Simulation summary

RPBE predicts that substitutional Ti on the Ni site at the Σ3 (112)[1-10] symmetric tilt grain boundary of CsCl-type NiAl (solute concentration at the boundary of 1 atom/0.80 nm²) (remark: not checked against measurements) has a segregation energy from a substitutional site in bulk NiAl (negative if bound) (most stable site) of -0.61 eV.